Relaxed structures from a DFT study of interstitial O near the interface of SiO2 on 4H-SiC(1-100)

They can include metastable forms and reference structures, such as a clean host or a free molecule. Learned potentials proposed many of the starting structures, and made any amorphous part.

A periodic cell (C80H4O70Si112), relaxed in r2SCAN:
266
Lattice="12.3112 0 0 0 10.0772 0 -0.1149 0.7693 25.09" pbc="T T T"
Si 4.529 5.314 0.148
C 4.602 7.226 0.128
Si 7.623 5.203 0.162
C 7.761 7.107 0.174
C 1.502 7.218 0.207
H 3.04 10.062 0.162
Si 10.761 5.183 0.321
Si 1.491 5.329 0.285
C 10.749 7.075 0.344
C 6.071 4.617 1.024
Si 6.158 7.809 1.019
Si 0.007 2.691 1.1
Si 6.082 2.73 1.08
Si 3.032 2.816 1.107
C 0.003 4.578 1.143
C 9.159 4.582 1.095
Si 3.06 7.795 1.112
Si 12.294 7.798 1.147
C 6.146 9.691 1.087
C 9.196 9.699 1.106
C 12.268 9.675 1.115
Si 9.189 2.737 1.164
C 3.04 4.711 1.165
Si 9.217 7.8 1.159
C 3.048 9.662 1.187
Si 1.503 0.228 2.021
Si 4.597 0.237 2.003
Si 7.636 0.229 1.984
Si 10.764 0.224 1.983
C 1.531 2.121 2.009
C 4.557 2.135 1.983
C 7.619 2.128 1.987
C 10.765 2.123 1.99
Si 6.098 5.269 2.845
C 6.144 7.164 2.826
Si -0.011 5.253 2.917
Si 3.047 5.282 2.933
Si 9.183 5.257 2.88
C 9.208 7.15 2.91
C 12.295 7.149 2.913
C 3.055 7.172 2.905
Si 7.626 2.796 3.736
Si 10.767 2.793 3.743
C 7.649 9.658 3.739
C 10.761 9.653 3.728
Si 1.51 2.733 3.801
Si 4.575 2.737 3.782
C 1.513 4.625 3.825
C 4.587 4.629 3.789
C 7.627 4.663 3.756
C 10.748 4.66 3.771
Si 1.513 7.78 3.814
Si 4.606 7.785 3.773
Si 7.672 7.765 3.781
Si 10.742 7.764 3.802
C 1.491 9.669 3.814
C 4.607 9.674 3.797
Si 9.207 0.378 4.3
C 9.196 2.244 4.511
Si 3.048 0.208 4.691
Si 6.15 0.224 4.694
Si 12.251 0.22 4.707
C 3.045 2.105 4.687
C 6.131 2.116 4.665
C 12.261 2.116 4.686
Si 1.502 5.238 5.608
Si 4.592 5.238 5.575
Si 7.663 5.23 5.566
Si 10.733 5.23 5.577
C 1.506 7.135 5.599
C 4.602 7.137 5.564
C 7.675 7.136 5.572
C 10.739 7.135 5.59
O 9.291 0.354 5.885
Si 9.211 2.615 6.42
Si 3.042 2.714 6.467
Si 6.138 2.701 6.455
Si 12.261 2.704 6.482
C 3.052 4.605 6.487
C 6.127 4.594 6.457
C 9.204 4.563 6.463
C 12.261 4.599 6.491
Si 3.057 7.748 6.478
Si 6.14 7.75 6.471
Si 9.208 7.677 6.541
Si 12.27 7.749 6.501
C 3.045 9.639 6.475
C 6.152 9.637 6.482
C 12.252 9.637 6.5
C 9.213 9.491 6.929
C 4.591 2.081 7.323
C 7.667 2.043 7.363
C 1.493 2.083 7.354
C 10.749 2.057 7.417
Si 1.499 10.265 7.377
Si 4.591 10.262 7.357
Si 7.615 10.225 7.534
Si 10.803 10.23 7.568
Si 6.125 5.215 8.234
C 6.147 7.111 8.248
Si 3.052 5.221 8.281
Si 9.207 5.185 8.269
Si 12.256 5.218 8.283
C 3.059 7.117 8.269
C 9.208 7.075 8.317
C 12.265 7.114 8.293
Si 1.484 2.691 9.134
Si 4.594 2.697 9.087
Si 7.665 2.687 9.133
C 7.65 4.572 9.109
Si 4.62 7.725 9.149
C 4.594 9.61 9.134
Si 10.749 2.698 9.202
C 1.487 4.583 9.151
C 4.607 4.587 9.168
C 10.729 4.586 9.224
Si 1.509 7.738 9.16
Si 7.666 7.721 9.197
Si 10.734 7.722 9.231
C 1.499 9.626 9.167
C 7.638 9.602 9.277
C 10.796 9.608 9.313
C 3.051 2.041 9.921
C 6.104 2.055 9.979
C 9.195 2.059 10.045
Si 3.057 10.22 10.021
C -0.01 2.086 10.13
Si 6.098 10.248 10.069
Si 9.214 10.252 10.117
Si 0.002 10.259 10.158
Si 1.481 5.225 10.924
Si 7.644 5.211 10.862
C 1.513 7.118 10.94
C 4.66 7.103 10.94
Si 4.645 5.208 10.988
Si 10.716 5.237 11.038
C 7.673 7.107 10.978
C 10.71 7.127 11.036
Si 3.034 2.688 11.625
Si 6.062 2.661 11.733
Si 9.206 2.666 11.819
C 9.118 4.539 11.791
C 3.031 4.577 11.754
Si 3.105 7.688 11.786
Si -0.027 7.751 11.842
C 3.067 9.559 11.813
C 6.112 9.658 11.829
Si -0.014 2.743 11.946
C 6.201 4.534 11.874
C -0.043 4.636 11.942
Si 6.162 7.783 11.867
Si 9.17 7.794 11.919
C -0.007 9.612 11.944
C 9.214 9.674 11.901
C 4.509 2.077 12.61
C 1.612 2.039 12.668
C 7.597 2.099 12.659
C 10.735 2.075 12.74
Si 1.573 10.212 12.727
Si 4.571 10.263 12.7
Si 7.635 10.31 12.726
Si 10.762 10.279 12.836
O 8.694 4.929 13.162
O 3.274 6.916 13.241
O -0.057 7.09 13.343
Si 7.149 4.438 13.541
Si 2.989 5.323 13.463
O 6.37 7.469 13.496
Si 0.084 5.489 13.63
O 8.963 7.538 13.551
H 10.667 2.474 13.762
O 7.299 2.826 13.908
O 2.121 2.52 13.967
Si 3.765 2.767 14.142
H 4.572 9.821 14.11
O 1.565 5.227 14.213
O 7.592 9.696 14.24
O 4.01 4.395 14.335
O 1.738 9.723 14.261
Si 7.641 8.064 14.374
O 10.821 9.826 14.411
O 11.372 5.068 14.804
O 6.658 5.113 14.89
O 4.199 2.067 15.507
Si 1.761 8.989 15.695
O 2.796 7.733 15.755
Si 11.184 9.392 15.932
O 7.638 7.778 15.966
O 0.237 8.507 15.989
Si 11.32 4.664 16.369
Si 6.108 5.153 16.406
O 11.013 3.074 16.451
O 5.076 6.403 16.471
O 9.95 8.642 16.623
Si 3.99 7.521 16.845
O 2.274 10.084 16.787
O 11.5 0.589 16.858
Si 4.192 2.831 16.934
O 5.483 3.775 16.977
O 2.95 3.856 17.094
O 0.436 4.918 17.133
O 10.109 5.436 17.089
O 4.624 9.022 17.114
O 7.409 5.26 17.312
Si 8.5 8.33 17.262
Si 11.692 2.027 17.483
O 0.935 2.412 17.708
Si 3.588 10.143 17.747
Si 1.524 3.919 17.831
O 4.167 1.569 17.957
Si 8.798 5.523 18.036
O 7.765 9.626 17.962
O 3.248 7.095 18.228
O 8.68 7.131 18.376
O 11.032 2.181 18.943
O 8.911 4.356 19.174
O 3.19 9.586 19.219
O 1.793 4.329 19.368
Si 8.02 10.204 19.492
Si 3.336 8.003 19.569
O 9.6 9.803 19.59
O 7.89 1.784 19.783
O 4.823 7.762 20.145
Si 8.566 3.238 20.331
O 11.695 8.153 20.319
Si 11.285 2.163 20.543
O 2.087 7.585 20.48
O 7.021 9.315 20.469
Si 10.681 9.377 20.711
Si 1.2 4.341 20.869
O 0.201 3.08 21.039
O 11.555 10.712 21.02
O 9.902 2.768 21.125
O 0.373 5.733 21.057
Si 0.603 7.339 21.059
Si 6.119 8.063 21.056
O 6.947 6.672 21.213
O 7.788 4.174 21.445
O 2.445 4.159 21.926
O 9.673 8.989 21.908
Si 7.808 5.652 22.148
O 9.246 6.439 22.34
O 5.505 8.33 22.523
O 0.601 7.909 22.559
Si 9.374 7.914 23.041
O 2.939 8.962 23.064
Si 2.75 4.532 23.469
Si 1.41 8.813 23.606
Si 4.472 8.944 23.577
O 0.789 10.335 23.615
O 4.098 5.448 23.729
O 7.306 5.492 23.694
O 4.953 10.518 23.665
O 10.511 0.924 23.833
O 7.635 0.951 23.8
O 1.467 5.452 23.879
O 7.997 8.276 23.87
H 10.708 5.531 24.003
O 10.649 8.169 24.017
Si 12.012 1.08 24.493
Si 6.149 1.157 24.485
Si 9.072 1.252 24.527
O 2.865 3.291 24.551
O -0.052 2.697 24.706
O 5.92 2.764 24.688
O 9.081 2.874 24.748

A periodic cell (C80H4O70Si112), relaxed in r2SCAN:
266
Lattice="12.3112 0 0 0 10.0772 0 -0.1149 0.7693 25.09" pbc="T T T"
C 4.608 7.194 0.146
Si 7.627 5.168 0.179
Si 4.532 5.281 0.162
C 7.764 7.073 0.201
C 1.496 7.185 0.231
H 3.039 10.035 0.174
Si 10.756 5.146 0.341
Si 1.486 5.296 0.302
C 10.747 7.038 0.37
C 6.075 4.579 1.039
Si 6.164 7.776 1.046
Si 6.096 2.693 1.122
Si 12.304 2.652 1.146
Si 3.032 2.786 1.118
C 9.158 4.542 1.118
Si 3.06 7.766 1.124
Si 9.189 2.696 1.21
C -0.001 4.539 1.162
C 3.039 4.68 1.176
Si 9.218 7.76 1.198
Si 12.287 7.764 1.178
C 3.047 9.633 1.197
C 12.24 9.64 1.19
C 6.168 9.657 1.152
C 9.197 9.653 1.177
Si 1.503 0.197 2.041
Si 4.598 0.206 2.02
C 1.533 2.09 2.027
C 4.556 2.105 2
C 7.632 2.08 2.041
C 10.752 2.077 2.05
Si 7.664 0.188 2.084
Si 10.73 0.185 2.096
C 6.15 7.126 2.843
Si 6.105 5.226 2.858
Si 9.184 5.209 2.907
Si 12.295 5.212 2.933
Si 3.049 5.256 2.939
C 3.058 7.143 2.914
C 12.291 7.113 2.936
C 9.211 7.109 2.951
Si 1.516 2.71 3.813
Si 4.575 2.713 3.794
Si 7.645 2.716 3.789
Si 10.752 2.717 3.799
C 1.517 4.601 3.835
C 4.586 4.605 3.799
C 7.631 4.579 3.76
C 10.746 4.582 3.781
Si 7.667 7.73 3.819
Si 10.749 7.728 3.846
Si 1.516 7.753 3.821
Si 4.608 7.758 3.779
C 1.502 9.64 3.824
C 4.601 9.646 3.806
C 7.674 9.642 3.851
C 10.734 9.636 3.868
Si 3.052 0.186 4.697
Si 6.135 0.195 4.706
Si 12.278 0.192 4.723
Si 9.205 0.292 4.712
C 3.047 2.083 4.699
C 6.118 2.088 4.689
C 12.281 2.088 4.71
C 9.2 2.171 4.657
Si 7.605 5.136 5.546
C 7.598 6.964 5.549
Si 10.791 5.145 5.563
Si 1.516 5.229 5.611
Si 4.582 5.231 5.577
C 10.815 6.983 5.579
C 1.517 7.124 5.607
C 4.599 7.129 5.57
O 9.131 8.818 5.958
Si 9.203 7.291 6.433
Si -0.011 2.711 6.488
Si 3.044 2.7 6.473
Si 6.1 2.709 6.462
Si 9.208 2.719 6.476
C -0.011 4.576 6.504
C 3.054 4.594 6.495
C 6.089 4.57 6.47
C 9.206 4.605 6.473
Si 3.062 7.741 6.479
Si 6.149 7.726 6.468
Si 12.276 7.724 6.501
C 3.053 9.626 6.479
C 6.162 9.63 6.482
C 12.269 9.625 6.501
C 9.225 10.085 6.56
C 4.583 2.064 7.335
Si 7.628 0.302 7.421
Si 10.81 0.288 7.445
C 1.505 2.066 7.365
C 7.637 2.163 7.377
C 10.775 2.159 7.419
Si 4.596 10.248 7.356
Si 1.513 10.251 7.378
Si 6.119 5.223 8.234
C 6.145 7.115 8.243
Si 3.056 5.223 8.282
Si 9.21 5.198 8.292
Si 12.268 5.223 8.284
C -0.033 7.117 8.29
C 3.064 7.118 8.271
C 9.214 7.094 8.271
Si 1.491 2.695 9.134
Si 4.593 2.702 9.087
Si 7.655 2.735 9.145
C 7.65 4.609 9.118
Si 4.624 7.732 9.145
Si 7.674 7.757 9.138
C 4.6 9.615 9.129
Si 10.761 2.736 9.207
C 1.493 4.587 9.156
C 4.608 4.593 9.172
C 10.736 4.615 9.23
Si 1.518 7.743 9.158
Si 10.738 7.756 9.173
C 1.505 9.629 9.163
C 7.679 9.646 9.154
C 10.766 9.649 9.189
C 3.054 2.048 9.925
C 6.108 2.074 9.974
C 9.197 2.095 10.028
Si 3.063 10.227 10.016
Si 6.127 10.266 10.012
C -0.01 2.101 10.122
Si -0.015 10.273 10.103
Si 9.219 10.287 10.055
Si 1.486 5.238 10.925
Si 7.647 5.253 10.86
C 1.521 7.129 10.938
C 4.667 7.116 10.934
C 7.685 7.15 10.933
Si 4.648 5.223 10.988
Si 10.721 5.273 11.033
C 10.714 7.165 10.991
Si 3.038 2.702 11.623
Si 6.067 2.682 11.727
Si 9.211 2.696 11.806
C 3.035 4.591 11.754
C 9.122 4.574 11.787
Si 3.113 7.7 11.782
Si -0.028 7.771 11.816
Si 6.176 7.807 11.836
C 3.076 9.572 11.803
C 6.137 9.68 11.778
C 9.223 9.706 11.845
Si -0.012 2.76 11.94
C 6.208 4.557 11.868
C -0.043 4.656 11.936
Si 9.179 7.83 11.876
C -0.014 9.632 11.897
C 4.516 2.094 12.604
C 7.605 2.123 12.642
C 1.613 2.054 12.662
C 10.736 2.095 12.727
Si 1.572 10.226 12.701
Si 4.591 10.28 12.667
Si 7.65 10.334 12.685
Si 10.763 10.299 12.802
O 8.696 4.951 13.161
O 3.286 6.93 13.238
O 12.235 7.11 13.318
Si 7.153 4.454 13.535
Si 2.992 5.339 13.461
O 6.389 7.491 13.463
O 8.979 7.567 13.508
Si 0.081 5.512 13.623
H 10.667 2.486 13.753
O 7.307 2.841 13.896
O 2.123 2.527 13.963
Si 3.767 2.778 14.139
H 4.623 9.822 14.072
O 1.563 5.255 14.204
O 1.726 9.723 14.232
O 7.612 9.719 14.199
O 4.006 4.406 14.336
Si 7.66 8.088 14.341
O 10.82 9.83 14.373
O 11.378 5.091 14.804
O 6.647 5.126 14.879
O 4.205 2.077 15.501
O 2.794 7.744 15.745
Si 1.759 9 15.674
O 7.653 7.805 15.934
Si 11.186 9.408 15.9
O 0.234 8.516 15.965
Si 11.328 4.684 16.37
Si 6.107 5.165 16.398
O 11.015 3.096 16.455
O 5.075 6.416 16.466
O 9.955 8.669 16.607
O 11.516 0.614 16.807
Si 3.986 7.531 16.839
O 2.274 10.098 16.763
Si 4.194 2.841 16.93
O 5.483 3.787 16.973
O 2.951 3.864 17.087
O 0.445 4.935 17.134
O 10.117 5.457 17.09
O 4.621 9.032 17.105
Si 8.504 8.348 17.245
O 7.416 5.272 17.29
Si 11.695 2.036 17.473
O 0.934 2.428 17.713
Si 3.581 10.152 17.735
Si 1.529 3.932 17.833
O 4.163 1.577 17.949
Si 8.799 5.535 18.027
O 7.772 9.638 17.958
O 3.244 7.105 18.221
O 8.677 7.146 18.356
O 11.029 2.148 18.933
O 8.904 4.365 19.163
O 3.179 9.593 19.205
O 1.808 4.341 19.369
Si 8.019 10.204 19.495
Si 3.331 8.012 19.565
O 9.594 9.792 19.61
O 7.892 1.786 19.78
O 4.817 7.772 20.142
Si 8.564 3.245 20.323
O 11.693 8.153 20.339
Si 11.283 2.158 20.535
O 2.085 7.596 20.48
O 7.014 9.315 20.467
Si 10.674 9.372 20.735
Si 1.206 4.338 20.869
O 0.205 3.077 21.013
O 11.543 10.714 21.039
O 9.907 2.782 21.11
O 0.383 5.732 21.062
Si 0.606 7.339 21.071
Si 6.112 8.065 21.061
O 6.938 6.673 21.227
O 7.783 4.176 21.437
O 2.442 4.143 21.933
O 9.674 8.979 21.936
Si 7.803 5.647 22.155
O 9.243 6.428 22.343
O 5.494 8.335 22.525
O 0.609 7.9 22.573
Si 9.376 7.895 23.063
O 2.935 8.959 23.102
Si 2.747 4.508 23.481
Si 1.406 8.792 23.639
Si 4.473 8.926 23.605
O 4.097 5.42 23.742
O 7.31 5.473 23.704
O 0.773 10.307 23.681
O 4.963 10.492 23.728
O 7.646 0.898 23.855
O 10.497 0.869 23.886
O 1.463 5.425 23.892
O 7.999 8.245 23.898
H 10.699 5.499 24.021
O 10.651 8.131 24.042
Si 6.168 1.117 24.547
Si 11.987 1.039 24.56
Si 9.072 1.204 24.596
O 2.86 3.263 24.56
O 5.948 2.727 24.731
O -0.081 2.658 24.754
O 9.083 2.828 24.798

A periodic cell (C80H4O70Si112, charge +1, net moment 1 μB), relaxed in r2SCAN:
266
Lattice="12.3112 0 0 0 10.0772 0 -0.1149 0.7693 25.09" pbc="T T T"
Si 4.508 5.263 0.134
C 7.772 7.045 0.138
C 4.577 7.18 0.086
Si 7.608 5.131 0.15
C 1.465 7.177 0.214
H 3.022 10.034 0.163
Si 10.728 5.109 0.334
Si 1.462 5.284 0.294
C 10.724 7.006 0.337
C 6.056 4.555 1.014
Si 6.113 7.768 0.993
Si 6.08 2.672 1.114
Si 3.013 2.776 1.11
C 9.135 4.522 1.119
Si 3.037 7.759 1.105
C 6.155 9.641 1.133
Si 12.281 2.646 1.159
Si 9.169 2.677 1.222
C 12.286 4.535 1.171
C 3.021 4.672 1.167
Si 9.195 7.764 1.209
Si 12.273 7.768 1.186
C 3.03 9.626 1.184
C 9.187 9.641 1.174
C 12.22 9.639 1.19
Si 1.49 0.195 2.042
Si 4.58 0.194 2.012
C 1.517 2.088 2.031
C 4.54 2.092 1.994
Si 7.647 0.171 2.084
Si 10.714 0.186 2.107
C 7.617 2.057 2.051
C 10.731 2.082 2.079
C 6.073 7.097 2.729
Si 6.081 5.197 2.827
Si 3.029 5.248 2.931
Si 9.159 5.2 2.91
Si 12.268 5.206 2.946
C 3.029 7.136 2.891
C 9.172 7.094 2.935
C 12.267 7.105 2.936
Si 7.54 7.712 3.698
Si 1.505 2.711 3.819
Si 4.562 2.702 3.792
Si 7.636 2.674 3.81
Si 10.73 2.713 3.845
C 7.615 4.546 3.754
C 1.501 4.603 3.838
C 4.57 4.596 3.791
C 10.714 4.61 3.825
Si 4.575 7.742 3.756
Si 1.507 7.752 3.821
C 1.496 9.639 3.822
C 4.588 9.629 3.794
C 7.656 9.598 3.847
Si 10.739 7.738 3.87
C 10.733 9.623 3.865
Si 3.047 0.185 4.704
Si 6.115 0.173 4.708
Si 12.284 0.197 4.739
C 3.038 2.081 4.703
C 6.1 2.064 4.69
C 9.188 2.079 4.72
C 12.276 2.095 4.72
Si 9.204 0.171 4.755
C 7.271 6.974 5.381
Si 7.546 5.133 5.537
O 8.606 7.4 5.504
Si 1.508 5.238 5.619
Si 4.563 5.215 5.579
Si 10.747 5.27 5.613
C 1.568 7.129 5.601
C 4.556 7.112 5.553
C 10.946 7.153 5.651
Si -0.019 2.739 6.497
Si 3.045 2.709 6.481
Si 6.105 2.675 6.471
Si 9.204 2.739 6.492
C 6.067 4.539 6.476
C 3.043 4.595 6.5
C 12.274 4.618 6.508
C 9.167 4.658 6.459
Si 3.072 7.749 6.487
Si 0.096 7.775 6.533
Si 6.038 7.758 6.483
C 3.067 9.637 6.486
C 6.151 9.636 6.488
C 0.011 9.666 6.522
C 9.296 9.724 6.566
Si 9.573 7.899 6.666
C 4.582 2.068 7.346
Si 10.812 0.276 7.442
C 1.508 2.1 7.376
C 7.667 2.094 7.36
C 10.767 2.156 7.413
Si 1.54 10.289 7.399
Si 4.601 10.264 7.375
Si 7.7 10.276 7.394
Si 6.126 5.226 8.234
C 6.163 7.124 8.243
Si 3.065 5.234 8.291
Si -0.029 5.25 8.297
Si 9.218 5.261 8.26
C 0.009 7.145 8.317
C 3.086 7.13 8.277
C 9.27 7.158 8.318
Si 1.506 2.719 9.148
Si 4.604 2.715 9.096
Si 7.678 2.728 9.132
C 7.67 4.621 9.1
C 4.617 9.624 9.139
Si 10.77 2.754 9.208
C 1.506 4.607 9.167
C 4.619 4.604 9.177
C 10.739 4.641 9.22
Si 4.642 7.741 9.162
Si 1.551 7.764 9.188
Si 7.697 7.774 9.157
Si 10.79 7.78 9.246
C 1.53 9.651 9.178
C 7.702 9.653 9.161
C 10.794 9.673 9.204
C 3.069 2.062 9.936
C 6.126 2.087 9.972
C 9.213 2.105 10.033
Si 3.085 10.243 10.036
Si 6.148 10.28 10.014
C 0.004 2.125 10.129
Si 0.009 10.299 10.117
Si 9.24 10.299 10.068
Si 1.504 5.254 10.939
Si 7.663 5.256 10.854
C 4.685 7.126 10.943
C 7.704 7.153 10.939
Si 4.663 5.233 10.996
Si 10.737 5.283 11.038
C 1.548 7.145 10.961
C 10.746 7.175 11.033
Si 3.056 2.717 11.634
Si 6.084 2.692 11.729
Si 9.228 2.707 11.81
C 3.054 4.603 11.764
C 9.137 4.584 11.79
Si 3.137 7.713 11.805
Si 0.004 7.787 11.848
Si 6.195 7.816 11.841
C 3.098 9.585 11.819
C 6.159 9.691 11.778
C 6.225 4.565 11.867
C -0.026 4.671 11.944
Si 9.196 7.838 11.893
C 0.006 9.649 11.908
C 9.241 9.714 11.854
Si 0.004 2.778 11.95
C 4.536 2.104 12.61
C 7.622 2.132 12.649
C 1.632 2.067 12.673
C 10.752 2.107 12.735
Si 1.59 10.241 12.717
Si 4.615 10.291 12.678
Si 7.668 10.342 12.696
Si 10.78 10.311 12.813
O 8.71 4.963 13.159
O 3.314 6.936 13.254
O -0.035 7.126 13.347
Si 7.167 4.467 13.539
Si 3.013 5.346 13.476
O 6.401 7.497 13.465
O 8.99 7.573 13.519
Si 0.102 5.524 13.637
H 10.679 2.498 13.76
O 7.325 2.851 13.896
O 2.143 2.537 13.971
H 4.654 9.833 14.081
Si 3.788 2.783 14.15
O 1.583 5.254 14.214
O 1.738 9.733 14.244
O 7.624 9.724 14.206
O 4.028 4.41 14.345
Si 7.668 8.092 14.348
O 10.83 9.833 14.378
O 11.386 5.096 14.802
O 6.653 5.133 14.881
O 4.222 2.072 15.507
O 2.8 7.747 15.744
Si 1.765 9.003 15.684
O 7.653 7.796 15.936
Si 11.191 9.404 15.905
O 0.241 8.517 15.97
O 11.02 3.094 16.443
Si 11.334 4.682 16.366
Si 6.109 5.164 16.402
O 5.074 6.412 16.474
O 9.957 8.66 16.602
O 11.511 0.608 16.817
Si 3.984 7.527 16.844
O 2.279 10.098 16.775
Si 4.204 2.834 16.939
O 5.49 3.785 16.979
O 2.955 3.852 17.089
O 0.451 4.931 17.128
O 10.123 5.453 17.087
O 4.622 9.024 17.123
Si 8.509 8.338 17.242
O 7.42 5.271 17.291
Si 11.691 2.035 17.468
O 0.93 2.423 17.717
Si 3.585 10.149 17.747
Si 1.531 3.925 17.827
O 7.767 9.629 17.943
O 4.172 1.571 17.96
Si 8.805 5.532 18.023
O 3.224 7.1 18.219
O 8.683 7.141 18.358
O 11.013 2.152 18.925
O 8.909 4.36 19.16
O 3.176 9.588 19.217
O 1.801 4.338 19.365
Si 8.011 10.198 19.473
Si 3.32 8.004 19.561
O 9.586 9.789 19.598
O 7.88 1.777 19.756
O 4.811 7.752 20.129
Si 8.556 3.228 20.299
O 11.695 8.148 20.307
Si 11.268 2.153 20.524
O 2.086 7.589 20.496
O 7.014 9.306 20.453
Si 10.679 9.367 20.703
Si 1.188 4.331 20.856
O 0.183 3.076 21.01
Si 6.107 8.058 21.035
O 11.539 10.707 21.026
O 9.886 2.761 21.106
O 0.37 5.727 21.059
Si 0.596 7.332 21.055
O 6.937 6.669 21.22
O 7.759 4.151 21.415
O 2.417 4.124 21.927
O 9.692 8.954 21.916
Si 7.786 5.616 22.124
O 9.237 6.389 22.324
O 5.491 8.34 22.503
O 0.56 7.901 22.564
Si 9.37 7.857 23.01
O 2.903 8.962 23.066
Si 2.718 4.486 23.469
Si 1.379 8.791 23.614
Si 4.443 8.924 23.557
O 4.072 5.394 23.725
O 7.302 5.444 23.679
O 0.754 10.307 23.681
O 4.94 10.487 23.714
O 7.633 0.877 23.848
O 10.481 0.854 23.883
O 1.437 5.409 23.89
O 8.009 8.226 23.882
H 10.68 5.469 24.012
O 10.604 8.124 24.054
Si 6.151 1.107 24.526
Si 11.968 1.039 24.557
Si 9.056 1.193 24.586
O 2.834 3.247 24.557
O 5.942 2.714 24.723
O 12.196 2.656 24.767
O 9.069 2.813 24.808
